DFT results

Q: What does r2SCAN+U give for SrLaMnFeO6 (R3)?
A: The calculated least direct gap is 2.29 eV.